Simulation summary

* YScInN$_3$, (010) thin film, slab thickness of about 7 Å, surface indexed in the ordered cell: HSE06 electron affinity 2.16 eV
* sodium orthovanadate (100) surface (I-42m, tetragonal), 7.5 Å slab: PBEsol surface energy 0.82 J/m²
* germanium carbide (P-6m2, hexagonal): HSE06@PBE calculated band gap 2.11 eV
* 3R-molybdenum sulfide selenide: PET-MAD-S 1.6+D3(BJ) (machine-learned potential) volume 19.2 Å³ per atom
* TiRuO$_4$ (010) surface (Cmmm, orthorhombic), 13.3 Å slab: HSE06 calculated band gap 0.00 eV
* CaFe$_2$PAs (I4mm, tetragonal): LDA lattice constant a 3.827 Å, lattice constant c 9.858 Å, density 5.925 g/cm³, mean distance to the nearest neighbour 2.353 Å, shortest distance between two atoms 2.159 Å
* InAl$_2$SbAs$_2$ (100) surface (Imm2, orthorhombic), 6.3 Å slab: LDA ionization potential 5.04 eV
* PtPBr (P3m1, trigonal), neutral $\mathrm{Pt_{Br}}$, 27 atoms per supercell, pure elements as reference: PET-OMAD-S (machine-learned potential) (remark: doubtful: it includes the strain energy of another functional's geometry) defect formation energy 2.31 eV
* HfVO$_4$ (100) surface (Cmmm, orthorhombic), 6.5 Å slab: PBEsol net moment 0.17 μB per atom
* PtPdTe2Se2 (Pm), sheet, 1 layer: optB88-vdW (remark: doubtful) ionization potential 5.57 eV
* TiMo$_2$VTe$_8$ (Pm, monoclinic), free-standing 2D crystal, 2-layer stack: LDA density of states within about 0.2 eV of the Fermi level 0.530 states/eV per atom
* ZrCu$_2$Cd (110) surface (Fm-3m, cubic), 6.8 Å slab: PBE calculated band gap 0.00 eV
* B19 TiPt (100) surface (Pmma, orthorhombic), 4.6 Å slab: MEAM (force field) surface energy 2.75 J/m²
* ordered In$_{0.5}$Ga$_{0.5}$S$_{0.5}$Se$_{0.5}$ (R3m, rhombohedral), free-standing 2D crystal, 3-layer stack: rSCAN (remark: doubtful) hole mass (harmonic mean over directions) 3.629 m_e
* KHF2 (I4/mcm): LDA calculated band gap 7.23 eV
* ordered Si$_{0.5}$Ge$_{0.5}$ (P-6m2, hexagonal): GFN1-xTB (tight binding) volume 23.2 Å³ per atom
* Pt$_3$Hg (111) surface (Pm-3m, cubic), 11.6 Å slab: LDA work function 5.59 eV
* LaScNb2O8 (I-4), neutral Cu interstitial, 24-atom cell: PBEsol net spin moment of the cell 0.951 μB, largest spin moment on one atom 0.193 μB
* PdAu (11-20) surface (P-6m2, hexagonal), 4.2 Å slab: PBEsol surface energy 1.66 J/m²
* ordered Mg$_{0.5}$Cd$_{0.25}$Zn$_{0.25}$O (P3m1, trigonal): PBE elastic constant C13 84.30 GPa, elastic constant C33 171.3 GPa, elastic constant C44 29.57 GPa, Poisson's ratio (Hill average) 0.359, longitudinal speed of sound in a polycrystal 5.876 km/s, transverse speed of sound in a polycrystal 2.756 km/s
* hübnerite (manganese tungstate), (001) face, 7.5 Å slab: PBE electron affinity 4.32 eV
* VFeBr$_6$ (R3, rhombohedral), free-standing 2D crystal, 2-layer stack: rev-vdW-DF2 (remark: not the ground state) mean distance to the nearest neighbour 2.512 Å, height between the outermost atoms 8.900 Å, mean spacing of the layers 6.001 Å
* SrNi$_2$As$_2$ (I4/mmm, tetragonal): RPBE density of states within about 0.2 eV of the Fermi level 0.542 states/eV per atom
* ordered Si$_{0.5}$Ge$_{0.5}$O$_2$ (P2$_1$, monoclinic): PET-OMat-S (machine-learned potential) volume 16.1 Å³ per atom